Crystal; Space group; Case; Functional; Result
Tl8TeS3Se4; P3m1; on the lattice of In8TeS3Se4; DFT (LDA); electronic DOS in a window of about ±0.4 eV centered on the Fermi energy 0.115 states/eV per atom
trigonal Re2Nb2S5Se3; P3m1; -; DFT (LDA); electronic DOS in a window of about ±0.4 eV centered on the Fermi energy 0.661 states/eV per atom
monoclinic V3MoSe8; C2/m; -2.4% (001) biaxial strain, out-of-plane dimension fixed; DFT (LDA); "electronic DOS in a window of about ±0.4 eV centered on the Fermi energy 0.723 states/eV per atom; spin polarization around the Fermi energy 1.62 %; maximum local spin moment 0.728 μ_B"
tetragonal Na5In3O4; I4/mmm; -; PBE+D3(BJ); electronic DOS in a window of about ±0.4 eV centered on the Fermi energy 0.364 states/eV per atom
SrV2C2; P4mm; spins alternating (110) planes; DFT-PBE; "electronic DOS in a window of about ±0.4 eV centered on the Fermi energy 0.742 states/eV per atom; maximum local spin moment 0.000 μ_B; energy difference E − E_FM (reference initialized as FM) 2.70 meV per V atom"
AuSbAsI; P3m1; at 2 GPa; rSCAN; electronic DOS in a window of about ±0.4 eV centered on the Fermi energy 0.440 states/eV per atom
Ge2Si5C5; P3m1; at 1 GPa; DFT-PBEsol; electronic DOS in a window of about ±0.4 eV centered on the Fermi energy 0.206 states/eV per atom
trigonal AuSbAsBr; P3m1; under 2 GPa pressure; rSCAN; electronic DOS in a window of about ±0.4 eV centered on the Fermi energy 0.430 states/eV per atom